Calculated properties

* MnLi2Br6(10-14) slab in R-3, No. 148: r²SCAN+rVV10 surface energy 0.22 J/m2
* ZnMg3S4 in Pm-3m, No. 221: r2SCAN meta-GGA magnetic moment 0.00 μB/atom
* distrontium cuprate(001) slab in Immm, No. 71: r²SCAN+U+rVV10 surface energy 0.84 J/m2
* ZnEu2Sr in Cmcm, No. 63: r²SCAN+rVV10 shear modulus 10 GPa, Young's modulus 26 GPa